La<sub>2</sub>Be<sub>2</sub>GeSi (space group P-6m2, no. 187) / r2SCAN meta-GGA / G-modulus: 69.8 GPa / Young's modulus (Y): 163 GPa
ZrTcBN (space group Cmcm, no. 63) / r2SCAN meta-GGA / G-modulus: 147 GPa / Young's modulus (Y): 377 GPa
CuAs<sub>2</sub> (space group P2<sub>1</sub>/c, no. 14) / r2SCAN meta-GGA / G-modulus: 41 GPa / Young's modulus (Y): 104 GPa
CuCr<sub>4</sub>VS<sub>8</sub> (space group Pmma, no. 51) / r2SCAN meta-GGA / G-modulus: 41 GPa / Young's modulus (Y): 109 GPa
Ti3Mn3N (space group Fd-3m) / DFT (PBEsol) / G-modulus: 127 GPa / Young's modulus (Y): 322 GPa
Hf<sub>2</sub>MoMn<sub>3</sub> (space group P6<sub>3</sub>/mmc, no. 194) / r2SCAN meta-GGA / G-modulus: 75 GPa / Young's modulus (Y): 186 GPa
Ti<sub>5</sub>NbNi<sub>4</sub> (space group P4/m, no. 83) / r2SCAN meta-GGA / G-modulus: 56.8 GPa / Young's modulus (Y): 153 GPa
ScZnCH (space group R-3m) / r2SCAN meta-GGA / G-modulus: 97 GPa / Young's modulus (Y): 235 GPa
Ti3S (space group Cmcm) / r2SCAN meta-GGA / G-modulus: 80 GPa / Young's modulus (Y): 203 GPa
Sc<sub>3</sub>Ni<sub>5</sub>Cu<sub>7</sub>Cd<sub>3</sub> (space group P3m1, no. 156) / r2SCAN meta-GGA / G-modulus: 62 GPa / Young's modulus (Y): 163 GPa
KNbSe<sub>2</sub> (space group Cm, no. 8) / r²SCAN+rVV10 / G-modulus: 33 GPa / Young's modulus (Y): 84 GPa
Li<sub>2</sub>HfO<sub>3</sub> (space group C2/c, no. 15) / r2SCAN meta-GGA / G-modulus: 69 GPa / Young's modulus (Y): 173 GPa
Th<sub>2</sub>TeS (space group P6<sub>3</sub>/mmc, no. 194) / r²SCAN+rVV10 / G-modulus: 31.9 GPa / Young's modulus (Y): 86.1 GPa
LuNiO<sub>2</sub> (space group I4<sub>1</sub>/amd, no. 141) / r²SCAN+U / G-modulus: 51 GPa / Young's modulus (Y): 137 GPa
SiO<sub>2</sub> (space group I-43m, no. 217) / r²SCAN+rVV10 / G-modulus: 25 GPa / Young's modulus (Y): 52 GPa; vs experimental value: SiO2 (amorphous, fused silica): shear modulus 32 GPa, Young's modulus 72 GPa (298 K)
Th<sub>11</sub>Os<sub>14</sub>Ta<sub>4</sub>B<sub>2</sub>O<sub>20</sub> (space group P4/mmm, no. 123) / r2SCAN meta-GGA / G-modulus: 110 GPa / Young's modulus (Y): 286 GPa
FeAlB (space group Cmcm, no. 63) / r2SCAN meta-GGA / G-modulus: 108 GPa / Young's modulus (Y): 270 GPa
NiCoAlO<sub>4</sub> (space group I-42d, no. 122) / r2SCAN meta-GGA / G-modulus: 104 GPa / Young's modulus (Y): 272 GPa
Ru<sub>3</sub>Ir (space group P6<sub>3</sub>/mmc, no. 194) / r2SCAN meta-GGA / G-modulus: 199 GPa / Young's modulus (Y): 503 GPa
rutile GeO<sub>2</sub> / r2SCAN meta-GGA / G-modulus: 149 GPa / Young's modulus (Y): 373 GPa; vs experimental value: shear modulus 150.8 GPa (rutile structure, 298 K, isotropic average), Young's modulus 378 GPa (tetragonal, isotropic average)
Ba<sub>4</sub>TiIr<sub>2</sub>O<sub>12</sub> (space group R-3m, no. 166) / r2SCAN meta-GGA / G-modulus: 66 GPa / Young's modulus (Y): 167 GPa
BeAl<sub>2</sub>VO<sub>6</sub> (space group P2<sub>1</sub>/c, no. 14) / r²SCAN+U / G-modulus: 143 GPa / Young's modulus (Y): 357 GPa
WO2 (space group Pbcn) / r²SCAN+U / G-modulus: 92 GPa / Young's modulus (Y): 247 GPa
Cu<sub>7</sub>PtO<sub>6</sub> (space group C2/m, no. 12) / r²SCAN+U / G-modulus: 21 GPa / Young's modulus (Y): 61 GPa